Computed values

Within binary-encounter-Bethe (BEB) theory on Hartree-Fock orbitals with an ωB97M-V threshold, gaseous Se(NMe2)2 (name: bis(dimethylamido)selenium) (remark: not checked against measurements) is found to have a total electron impact ionisation cross-section at 10 eV of 0.589 Å². Within binary-encounter-Bethe (BEB) theory on G0W0 levels//ωB97X-D3(BJ), gaseous RuH2(CO)4 (name: tetracarbonyldihydridoruthenium) (remark: not checked against measurements) is found to have a total electron impact ionisation cross-section at 10 eV of 0.0244 Å², a total electron impact ionisation cross-section at 12 eV of 0.745 Å², a total electron impact ionisation cross-section at 15 eV of 2.13 Å², a total electron impact ionisation cross-section at 20 eV of 5.34 Å², a total electron impact ionisation cross-section at 30 eV of 11.1 Å² and a total electron impact ionisation cross-section at 50 eV of 16.2 Å². gaseous WO2(NEt2)2 (name: bis(diethylamido)dioxotungsten) was studied in binary-encounter-Bethe (BEB) theory on Hartree-Fock orbitals with an ωB97M-V threshold (remark: not checked against measurements), where its total electron impact ionisation cross-section at 10 eV equals 0.303 Å², its total electron impact ionisation cross-section at 12 eV equals 0.722 Å², its total electron impact ionisation cross-section at 15 eV equals 2.44 Å², its total electron impact ionisation cross-section at 20 eV equals 8.61 Å², its total electron impact ionisation cross-section at 30 eV equals 18.7 Å² and its total electron impact ionisation cross-section at 50 eV equals 27.9 Å². gaseous NiCl2(tmeda) (name: dichloro(tetramethylethylenediamine)nickel) was studied in binary-encounter-Bethe (BEB) theory on G0W0 levels//ωB97X-D3(BJ) (remark: not checked against measurements), where its total electron impact ionisation cross-section at 10 eV equals 0.164 Å², its total electron impact ionisation cross-section at 12 eV equals 1.53 Å², its total electron impact ionisation cross-section at 15 eV equals 4.51 Å², its total electron impact ionisation cross-section at 20 eV equals 10.8 Å², its total electron impact ionisation cross-section at 30 eV equals 20.6 Å² and its total electron impact ionisation cross-section at 50 eV equals 29.3 Å². gaseous Me2NNH2 (name: 1,1-dimethylhydrazine) was studied in binary-encounter-Bethe (BEB) theory on G0W0 levels//ωB97X-D3(BJ) (remark: not checked against measurements), where its total electron impact ionisation cross-section at 10 eV equals 0.128 Å², its total electron impact ionisation cross-section at 12 eV equals 0.593 Å², its total electron impact ionisation cross-section at 15 eV equals 1.48 Å², its total electron impact ionisation cross-section at 20 eV equals 3.79 Å², its total electron impact ionisation cross-section at 30 eV equals 7.39 Å² and its total electron impact ionisation cross-section at 50 eV equals 10.5 Å². Within binary-encounter-Bethe (BEB) theory on G0W0 levels//ωB97X-D3(BJ), gaseous C3F3 (name: trifluoropropargyl radical) (remark: not checked against measurements) is found to have a total electron impact ionisation cross-section at 10 eV of 0.0327 Å², a total electron impact ionisation cross-section at 12 eV of 0.190 Å², a total electron impact ionisation cross-section at 15 eV of 0.753 Å², a total electron impact ionisation cross-section at 20 eV of 1.88 Å², a total electron impact ionisation cross-section at 30 eV of 4.41 Å² and a total electron impact ionisation cross-section at 50 eV of 7.12 Å². gaseous SbMe2(NHtBu) (name: (tert-butylamido)dimethylantimony) was studied in binary-encounter-Bethe (BEB) theory on Hartree-Fock orbitals with an ωB97M-V threshold (remark: not checked against measurements), where its total electron impact ionisation cross-section at 10 eV equals 0.641 Å², its total electron impact ionisation cross-section at 12 eV equals 1.56 Å², its total electron impact ionisation cross-section at 15 eV equals 3.62 Å², its total electron impact ionisation cross-section at 20 eV equals 8.86 Å², its total electron impact ionisation cross-section at 30 eV equals 16.4 Å² and its total electron impact ionisation cross-section at 50 eV equals 22.4 Å². gaseous Se(OiPr)2 (name: diisopropoxoselenium) was studied in binary-encounter-Bethe (BEB) theory on Hartree-Fock orbitals with an ωB97M-V threshold (remark: not checked against measurements), where its total electron impact ionisation cross-section at 10 eV equals 0.386 Å², its total electron impact ionisation cross-section at 12 eV equals 0.864 Å², its total electron impact ionisation cross-section at 15 eV equals 2.39 Å², its total electron impact ionisation cross-section at 20 eV equals 6.94 Å², its total electron impact ionisation cross-section at 30 eV equals 14.1 Å² and its total electron impact ionisation cross-section at 50 eV equals 20.4 Å².